Computed values

| Formula | Symmetry | Functional | Result |
|---|---|---|---|
| Ga3Sc | R-3m | r²SCAN | unscreened plasma energy of free electrons 4.35 eV; lowest plasmon 14.57 eV; plasmonic quality −ε1/ε2 at 633 nm 0.25; sunlight absorbed by an opaque piece 31 %; daylight through a 10 nm film 11 %; width of hyperbolic range 0.00 eV |
| Ba2Pd5Si4 | Fmmm | r²SCAN | unscreened plasma energy of free electrons 4.05 eV; least unscreened plasma energy over polarisations 3.67 eV; lowest plasmon 11.94 eV; plasmonic quality −ε1/ε2 at 633 nm 0.30; sunlight absorbed by an opaque piece 43 %; daylight through a 10 nm film 46 % |